At the DFT (PBEsol) level, BaLaNO in R3m, #160 shows an enthalpy of formation of -1.99 eV atom⁻¹.

At the HSE06 hybrid DFT level, Tl2CaPbBr6 in Fm-3m, #225 shows an enthalpy of formation of -1.32 eV atom⁻¹.

At the BEEF-vdW level, La2RhPt3Si4 in P-4m2, #115 (remark: doubtful: it includes the strain energy of another functional's geometry) shows an enthalpy of formation of -1.06 eV atom⁻¹.

At the r2SCAN meta-GGA level, ordered CdSe0.4Te0.6 in Immm, #71 shows an enthalpy of formation of -0.48 eV atom⁻¹.

At the r2SCAN meta-GGA level, CaMgGe in P-62m, #189 shows an enthalpy of formation of -0.64 eV atom⁻¹.

According to LAK, Ru2PtPdNi4 in Pmm2, #25 (remark: doubtful: it includes the strain energy of another functional's geometry) has an enthalpy of formation of 0.25 eV atom⁻¹.

According to MS-PBEl, Pb4ZnS2Se3 in R-3m (remark: doubtful: it includes the strain energy of another functional's geometry) has an enthalpy of formation of -0.41 eV atom⁻¹.

According to r2SCAN meta-GGA, Hf2Zr4CoSn2 in Amm2, #38 has an enthalpy of formation of -0.41 eV atom⁻¹.

At the PET-OMAD-S (machine-learned potential) level, MgCdZn4Te6 in P3m1, #156 shows an enthalpy of formation of -0.45 eV atom⁻¹.

According to r2SCAN meta-GGA, Mg3CoAu2 in P4/mmm, #123 has an enthalpy of formation of -0.28 eV atom⁻¹.

According to WC, SrPbCu2As2 in P-3m1, #164 (remark: doubtful: it includes the strain energy of another functional's geometry) has an enthalpy of formation of -0.41 eV atom⁻¹.

At the HSE06 hybrid DFT level, CaTa2O6 in P4/mmm shows an enthalpy of formation of -3.11 eV atom⁻¹.